{"compound": "Si(111), with one H on each top Si atom, after 5.2 exchanges per nm² of H for Cl", "system": "one impact of a neutral 50 eV Ar atom, incident along the normal, aimed at a point 0.1 Å from the highest Si atom, on a line that passes 0.10 Å from H 1.5 Å above the top and 0.10 Å from Si at the top, slab at 0 K, depths below the host's highest atom, negative above it", "method": "r2SCAN molecular dynamics", "remark": "one trajectory, not a mean", "increase in potential energy at t = 432.4 fs [eV]": 12.16}
{"compound": "initially bare amorphous HfO2, then modified (added HCl: 10.0 per nm²)", "system": "recoil ejection of HCl from the surface, kick along the outward normal to the group HCl as a whole, which has no covalent bonds to the surface and whose Cl lies 1.31 Å below the highest atom, 1.19 nm² cell at 0 K, one trajectory after a recoil of 0.4014 eV", "method": "r2SCAN molecular dynamics", "remark": "may be off, as the trajectory didn't conserve energy well; a learned potential made the glass", "increase in potential energy at t = 35.8 fs [eV]": 0.05, "increase in potential energy at t = 74.8 fs [eV]": 0.13, "increase in potential energy at t = 119.8 fs [eV]": 0.18, "increase in potential energy at t = 169.3 fs [eV]": 0.22, "increase in potential energy at t = 224.8 fs [eV]": 0.24, "increase in potential energy at t = 286.3 fs [eV]": 0.26}